compound & space group & system & method & remark & result \\
\hline
La2Ni2SnSiN2 & P21/m & 2 + 2 superlattice & DFT-PBEsol & - & ΔH_f -0.9 eV per atom \\
ordered Sr₀.₅Ca₀.₅O & R3̄m & m/n superlattice, m = 2, n = 2 & hybrid DFT (HSE06) & - & reciprocal of the direction-averaged inverse hole effective mass 0.987 m0 \\
rubidium silver phosphide (Rb₂AgP) & Cmcm & - & DFT (r2SCAN) & - & calculated energy band gap 1.4 eV \\
zirconium copper silicide (ZrCuSi) & Pnma & - & DFT (r2SCAN) & - & lattice constant a 6.509 Å; b 3.921 Å; lattice parameter c 7.259 Å; ρ 6.556 g/cc; mean NN distance 2.499 Å; average distance between Zr and its 16 nearest neighbours 3.027 Å \\
Ti₃Te₂Se & R32 & - & PET-MAD-S 1.6 (machine-learned potential) & - & atomic volume 20 Å³/atom \\
WSTe & - & free-standing 2D crystal, parallel-stacked bilayer, S on top of Te & HSE06@PBE & - & calculated E_g^dir 0.955 eV \\
YSiGe & P6/mmm & 3 + 3 superlattice & r2SCAN+D3(BJ)+SOC & doubtful & DOS near E_F (about ±0.4 eV) 0.505 states/eV per atom \\
Pd4Si & Cmmm & - & DFT-PBEsol & - & atomic volume 15 Å³/atom \\
ordered Ba₀.₅Ca₀.₅HgGe & P3̄m1 & m/n superlattice, m = 1, n = 1 & PET-MAD-S 1.6 (machine-learned potential) & - & G_H 28.97 GPa; modulus of elasticity (Hill average) 71.83 GPa; maximum zone-centre phonon frequency ω_max of the modelled cell 176.4 1/cm; VRH Poisson's ratio 0.240; isotropic aggregate V_P 3.366 km/s; transverse wave speed c_T in a polycrystalline solid 1.969 km/s \\
SrCaPb & Pnma & - & HLE17 & - & calculated energy band gap 0.6 eV \\
PtRhIn₄ intermetallic & P4/mmm & m/n superlattice, m = 1, n = 1 & DFT-PBEsol & - & DOS near E_F (about ±0.4 eV) 0.449 states/eV per atom \\
MgHfZrIn intermetallic & Pmmm & m/n superlattice, m = 2, n = 2 & hybrid DFT (HSE06) & - & DOS near E_F (about ±0.4 eV) 0.651 states/eV per atom \\
La2ZrTiSiGe & P2221 & 1 + 1 superlattice & DFT (r2SCAN) & - & ΔH_f -0.7 eV per atom \\
Fe₂CoPt intermetallic & I4/mmm & - & WC & - & DOS near E_F (about ±0.4 eV) 1.094 states/eV per atom; spin polarization around the Fermi energy -32.57 %; largest on-site spin moment 2.697 μB \\
BaCaCu2AsSb & Pmma & 1 + 1 superlattice & rMS-RPBEl & doubtful: it includes the strain energy of another functional's geometry & ΔH_f -0.7 eV per atom \\
ordered Cd₀.₅Hg₀.₅As₂ & F222 & - & DFT (r2SCAN) & - & lattice constant a 4.748 Å; b 11.39 Å; lattice parameter c 11.43 Å; ρ 6.587 g/cc; mean NN distance 2.536 Å; average distance between As and its 4 nearest neighbours 2.589 Å \\
Po3P2 & R-3m & - & r2SCAN+D3(BJ) & doubtful & DOS near E_F (about ±0.4 eV) 0.277 states/eV per atom \\
MoWAg₂CuAl₃ & Pm & m/n superlattice, m = 2, n = 2 & DFT-PBEsol & - & atomic volume 15 Å³/atom \\
FePtNi₂ intermetallic & I4̄m2 & - & OFR2 & - & magnetic moment per atom 1.2 μB per atom \\
niobium cobalt iridium silicide (Nb₂CoIrSi₂) & P4̄m2 & m/n superlattice, m = 1, n = 1 & DFT (LDA) & - & ΔH_f -0.7 eV per atom \\
ZrVCN & Pmma & - & TPSS & doubtful: it includes the strain energy of another functional's geometry & ΔH_f -0.9 eV per atom \\
NbMo2 & P-3m1 & - & WC & - & DOS near E_F (about ±0.4 eV) 0.561 states/eV per atom \\
Ni2Pd2Si & Cmmm & 1 + 1 superlattice & DFT (r2SCAN) & - & atomic volume 13 Å³/atom \\
Ni₃Pd₃Sn₂ intermetallic & Pmm2 & m/n superlattice, m = 1, n = 1 & DFT-PBEsol & - & ΔH_f -0.3 eV per atom \\
Hf₃Au intermetallic & P4/mmm & - & DFT (LDA) & - & DOS near E_F (about ±0.4 eV) 0.847 states/eV per atom \\
niobium ditelluride (NbTe₂) & P6̄m2 & - & HSE06+D3(BJ) & doubtful: it includes the strain energy of another functional's geometry & ΔH_f -0.5 eV per atom \\
CoNiAu₂Cu₂In₂ & P4̄m2 & m/n superlattice, m = 1, n = 1 & MACE-MPA-0 (machine-learned potential) & not the ground state; doubtful: it relaxed to a cell whose proportions differ from the given one's by over 8% & elastic Debye temperature θ_D 204.9 K \\
BaAu₂AlGa intermetallic & Pmm2 & m/n superlattice, m = 1, n = 1 & rSCAN & doubtful: differences from other cells or methods may come from unequal k-meshes, smearings or other settings & DOS near E_F (about ±0.4 eV) 0.518 states/eV per atom \\
cobalt gallium germanide (Co₂GaGe) & Fm3̄m & - & MACE-MPA-0 (machine-learned potential) & - & atomic volume 12 Å³/atom \\
niobium tin arsenide (NbSnAs) & P4/nmm & - & DFT (r2SCAN) & - & ΔH_f -0.2 eV per atom \\
Zn2VSe2S2 & P-4 & 2 + 2 superlattice & hybrid DFT (HSE06) & - & largest on-site spin moment 1.195 μB \\
CdSiN₂ & I4̄2d & - & hybrid DFT (HSE06) & - & lattice constant a 4.795 Å; lattice parameter c 8.178 Å; ρ 5.953 g/cc; mean NN distance 1.879 Å; average distance between Si and its 4 nearest neighbours 1.746 Å \\